First-principles data

Calculations on Co4PtPd2Ni3 [P4mm] (at 5 gigapascals) with EAM (force field) yield a V/N of 11.9 Å3/atom.